Task: estimate the DFT (r2SCAN) result for LaCe3Ac4N8 (R-3m).
Answer: La 5d orbital occupancy per atom 1.4, barycentre of the filled part of the La 5d band referenced to the Fermi energy -2.41 eV, La 4f orbital occupancy per atom 0.2, barycentre of the filled part of the La 4f band referenced to the Fermi energy -2.02 eV, Ce 5d orbital occupancy per atom 1.5 and barycentre of the filled part of the Ce 5d band referenced to the Fermi energy -2.53 eV

Q: What does DFT (r2SCAN) give for Ti4Ta2In3C3 (C2/c)?
A: The In 5p orbital occupancy per atom is 2.3, the barycentre of the filled part of the In 5p band referenced to the Fermi energy is -3.22 eV, the C 2p orbital occupancy per atom is 3.3 and the barycentre of the filled part of the C 2p band referenced to the Fermi energy is -4.26 eV.

Task: estimate the DFT (r2SCAN) result for Ca3 Ni1 Sn3 (C2/m, no. 12).
Answer: Ni 3d orbital occupancy per atom 9.0, barycentre of the filled part of the Ni 3d band referenced to the Fermi energy -1.54 eV, Sn 5s orbital occupancy per atom 1.6, barycentre of the filled part of the Sn 5s band referenced to the Fermi energy -7.38 eV, Sn 5p orbital occupancy per atom 3.6 and barycentre of the filled part of the Sn 5p band referenced to the Fermi energy -2.17 eV

Q: What does DFT (r2SCAN) give for Na2InAlF6 (R3)?
A: The F 2p orbital occupancy per atom is 5.7 and the centroid of the occupied F 2p PDOS (E_VBM = 0) is -3.92 eV.

Q: What does DFT (r2SCAN) give for As1 Bi1 Hf4 P2 (P-6m2, no. 187)?
A: The As 4s orbital occupancy per atom is 1.5, the barycentre of the filled part of the As 4s band referenced to the Fermi energy is -11.54 eV, the As 4p orbital occupancy per atom is 3.8, the barycentre of the filled part of the As 4p band referenced to the Fermi energy is -3.53 eV, the P 3p orbital occupancy per atom is 3.7 and the barycentre of the filled part of the P 3p band referenced to the Fermi energy is -4.59 eV.

Q: What does DFT (r2SCAN) give for SrWON2 (Pca21)?
A: The W 5d orbital occupancy per atom is 3.4, the centroid of the occupied W 5d PDOS (E_VBM = 0) is -4.24 eV, the O 2p orbital occupancy per atom is 5.1, the centroid of the occupied O 2p PDOS (E_VBM = 0) is -3.50 eV, the N 2p orbital occupancy per atom is 4.2 and the centroid of the occupied N 2p PDOS (E_VBM = 0) is -2.68 eV.

Q: What does DFT (r2SCAN) give for LaNi2Al (Pmma)?
A: The La 5d orbital occupancy per atom is 2.4, the barycentre of the filled part of the La 5d band referenced to the Fermi energy is -2.50 eV, the La 4f orbital occupancy per atom is 0.2, the barycentre of the filled part of the La 4f band referenced to the Fermi energy is -1.67 eV, the Ni 3d orbital occupancy per atom is 8.9 and the barycentre of the filled part of the Ni 3d band referenced to the Fermi energy is -1.93 eV.

Task: estimate the DFT (r2SCAN) result for Al2 In1 Rh3 (P4/mmm, no. 123).
Answer: Al 3p orbital occupancy per atom 2.0 and barycentre of the filled part of the Al 3p band referenced to the Fermi energy -4.42 eV